Computed values

[r2SCAN+rVV10 with HSE06 band edges] Fm-3m HfO2(110) on F-43m HoNiSb(110) (remark: 4f levels left out): valence band discontinuity ΔE_v (positive if higher in HfO2) = -4.22 eV, conduction band discontinuity ΔE_c (positive if higher in HfO2) = 0.797 eV
[r2SCAN+rVV10 with HSE06 band edges] ScVO4(101) [I4_1/amd] deposited on NaLuS2(10-14) [R-3m]: valence band discontinuity ΔE_v (positive if higher in ScVO4) = -2.44 eV, conduction band discontinuity ΔE_c (positive if higher in ScVO4) = -1.54 eV
[r2SCAN+rVV10 with HSE06 band edges] Nb2O5(100) [C2/c] deposited on AlF3(0001) [R-3c]: valence band discontinuity ΔE_v (positive if higher in Nb2O5) = 3.82 eV, conduction band discontinuity ΔE_c (positive if higher in Nb2O5) = -2.82 eV
[r2SCAN+rVV10 with HSE06 band edges] Si(111) [Fd-3m] deposited on CeO2(111) [Fm-3m]: valence band discontinuity ΔE_v (positive if higher in Si) = 1.77 eV, conduction band discontinuity ΔE_c (positive if higher in Si) = -0.590 eV
[r2SCAN+rVV10 with HSE06 band edges] Cc Cu2GeSe3(010) on P21/c SrNb2O6(010), fit 2: valence band discontinuity ΔE_v (positive if higher in Cu2GeSe3) = 2.76 eV, conduction band discontinuity ΔE_c (positive if higher in Cu2GeSe3) = -1.27 eV
[r2SCAN+rVV10 with HSE06 band edges] BaTiF6(10-10) [R-3m] deposited on BaSe3(001) [P-42_1m]: valence band discontinuity ΔE_v (positive if higher in BaTiF6) = -5.03 eV, conduction band discontinuity ΔE_c (positive if higher in BaTiF6) = -0.249 eV
[r2SCAN+rVV10 with HSE06 band edges] Rh2S3(001) [Pbcn] deposited on SrZrO3(001) [Pnma]: valence band discontinuity ΔE_v (positive if higher in Rh2S3) = 2.43 eV, conduction band discontinuity ΔE_c (positive if higher in Rh2S3) = -1.73 eV
[r2SCAN+rVV10 with HSE06 band edges] GaSe(0001) [P-6m2] deposited on ScPO4(100) [I4_1/amd]: valence band discontinuity ΔE_v (positive if higher in GaSe) = 3.63 eV, conduction band discontinuity ΔE_c (positive if higher in GaSe) = -1.30 eV
[r2SCAN+rVV10 with HSE06 band edges] F-43m ZnTe(110) on I4mm Pb2ZrTiO6(110) [perovskite (100)]: valence band discontinuity ΔE_v (positive if higher in ZnTe) = 1.44 eV
[r2SCAN+rVV10 with HSE06 band edges] La2O3(110) [Ia-3] deposited on Si3N4(10-10) [P31c]: valence band discontinuity ΔE_v (positive if higher in La2O3) = -1.38 eV, conduction band discontinuity ΔE_c (positive if higher in La2O3) = -2.62 eV
[r2SCAN+rVV10 with HSE06 band edges] SrZrO3(110) [Pm-3m] deposited on MgO(100) [Fm-3m], coincidence cell 2: valence band discontinuity ΔE_v (positive if higher in SrZrO3) = -0.671 eV, conduction band discontinuity ΔE_c (positive if higher in SrZrO3) = -2.51 eV
[r2SCAN+rVV10 with HSE06 band edges] SnO(001) [P4/nmm] deposited on BiGaO3(001) [Pcca]: valence band discontinuity ΔE_v (positive if higher in SnO) = 2.51 eV, conduction band discontinuity ΔE_c (positive if higher in SnO) = -0.192 eV
[r2SCAN+rVV10 with HSE06 band edges] WS2(0001) [P6_3/mmc] deposited on MgAl2O4(111) [Fd-3m]: valence band discontinuity ΔE_v (positive if higher in WS2) = 0.301 eV, conduction band discontinuity ΔE_c (positive if higher in WS2) = -5.46 eV
[r2SCAN+rVV10 with HSE06 band edges] F-43m AlP(110) on I-42d MgGeAs2(100): valence band discontinuity ΔE_v (positive if higher in AlP) = -0.627 eV, conduction band discontinuity ΔE_c (positive if higher in AlP) = 0.126 eV
[r2SCAN+rVV10 with HSE06 band edges] LiH(100) [Fm-3m] deposited on La2Si2O7(001) [P2_1/c]: valence band discontinuity ΔE_v (positive if higher in LiH) = 2.37 eV, conduction band discontinuity ΔE_c (positive if higher in LiH) = -0.613 eV
[r2SCAN+rVV10 with HSE06 band edges] BaSrTi2O6(100) [I4mm] [perovskite (110)] deposited on SrF2(110) [Fm-3m]: valence band discontinuity ΔE_v (positive if higher in BaSrTi2O6) = 3.07 eV, conduction band discontinuity ΔE_c (positive if higher in BaSrTi2O6) = -2.70 eV
[r2SCAN+rVV10 with HSE06 band edges] Fdd2 Au2O3(110) on C2 BaTi2O5(10-1): valence band discontinuity ΔE_v (positive if higher in Au2O3) = 0.585 eV, conduction band discontinuity ΔE_c (positive if higher in Au2O3) = -0.485 eV
[r2SCAN+rVV10 with HSE06 band edges] Pa-3 RuS2(100) on Fd-3m Si(110), fit 2: valence band discontinuity ΔE_v (positive if higher in RuS2) = -1.14 eV, conduction band discontinuity ΔE_c (positive if higher in RuS2) = -0.504 eV
[r2SCAN+rVV10 with HSE06 band edges] P-3m1 CaZn2As2(10-11) on P21/c Ba2Bi2O5(100): valence band discontinuity ΔE_v (positive if higher in CaZn2As2) = 2.08 eV, conduction band discontinuity ΔE_c (positive if higher in CaZn2As2) = 0.565 eV
[r2SCAN+rVV10 with HSE06 band edges] ZnO(11-20) [P6_3mc] deposited on MgTiO3(01-12) [R-3]: valence band discontinuity ΔE_v (positive if higher in ZnO) = 0.666 eV, conduction band discontinuity ΔE_c (positive if higher in ZnO) = -2.08 eV
[r2SCAN+rVV10 with HSE06 band edges] PbF2(110) [Fm-3m] deposited on As2Se3(010) [P2_1/c]: valence band discontinuity ΔE_v (positive if higher in PbF2) = -1.62 eV, conduction band discontinuity ΔE_c (positive if higher in PbF2) = 1.85 eV
[r2SCAN+rVV10 with HSE06 band edges] YOF(0001) [R-3m] deposited on SrTiO3(100) [Pm-3m]: valence band discontinuity ΔE_v (positive if higher in YOF) = -0.509 eV, conduction band discontinuity ΔE_c (positive if higher in YOF) = 2.81 eV
[r2SCAN+rVV10 with HSE06 band edges] R-3m CdCN2(01-12) on P42/mnm TiO2(110): valence band discontinuity ΔE_v (positive if higher in CdCN2) = 1.44 eV, conduction band discontinuity ΔE_c (positive if higher in CdCN2) = 1.66 eV
[r2SCAN+rVV10 with HSE06 band edges] Pr2O2Se(01-11) [P-3m1] deposited on BaSnO3(100) [Pm-3m] (remark: 4f levels left out): valence band discontinuity ΔE_v (positive if higher in Pr2O2Se) = 1.44 eV, conduction band discontinuity ΔE_c (positive if higher in Pr2O2Se) = 1.85 eV